Calculated properties

According to PET-OMat-S (machine-learned potential), ZrTa2Rh9 (P-3m1) (+1% uniaxial strain along [11-20]) has a volume of 15.0 Å³/atom. At the DFT-LDA level, CdHgZn2Te4 (I-4) shows an elastic constant C13 of 41.87 GPa, an elastic constant C33 of 66.01 GPa, an elastic constant C44 of 27.38 GPa, a Poisson's ratio (Hill average) of 0.324, a longitudinal speed of sound in a polycrystal of 3.436 km/s and a transverse speed of sound in a polycrystal of 1.753 km/s. According to DFT (PBEsol), Ag2CdPbSe2Te2 (Fmm2) has a density of states within about 0.2 eV of the Fermi level of 0.341 states/eV per atom. According to DFT (PBEsol), Cs3Rb3Au2Br4 (C2/m) has a shear modulus (Hill average) of 5.71 GPa, a Young's modulus (Hill average) of 14.78 GPa, a highest zone-centre vibration of the computed cell of 85.78 cm⁻¹, an energy of mixing from Rb3AuBr2 and Cs3AuBr2 in the Immm structure of 3.343 meV/atom, a Poisson's ratio (Hill average) of 0.294 and a longitudinal speed of sound in a polycrystal of 2.111 km/s. At the r2SCAN-L level, Bi3AsSe6 (R3m) shows a theoretical band gap of 0.34 eV. According to DFT (PBEsol), ScInAl2N4 (P-4m2) has a lowest optical phonon at the zone centre (negative if imaginary) of 116.1 cm⁻¹, a mean electronic relative permittivity of 5.979, a mean lattice thermal conductivity at 300 K of 59.23 W/(m K), a lattice thermal conductivity across the c axis at 300 K of 76.74 W/(m K), a lattice thermal conductivity along the c axis at 300 K of 24.20 W/(m K) and a mean lattice thermal conductivity at 300 K with a single isotope of each element of 59.44 W/(m K). At the DFT-LDA level, Sb3AsNb4O16 (P1) shows a hole mass (harmonic mean over directions) of 1.628 m_e. At the r2SCAN meta-GGA level, Cd2Mg2SSe3 (P3m1) shows a volume of 26.7 Å³/atom. According to DFT-LDA, KAgB2O4 (Cm) (remark: doubtful: it includes the strain energy of another functional's geometry) has a formation energy of -2.05 eV/atom. At the vdW-DF-cx level, the Ta-Nb-W-Cu compound Ta3NbW2Cu2 (Pmm2) (remark: doubtful: it includes the strain energy of another functional's geometry) shows a formation energy of 0.05 eV/atom. At the r2SCAN meta-GGA level, TiRhCu (C2/c) shows a density of states within about 0.2 eV of the Fermi level of 0.446 states/eV per atom. According to DFT-LDA, GaIn3As2PSb (Cm) has a formation energy of -0.17 eV/atom.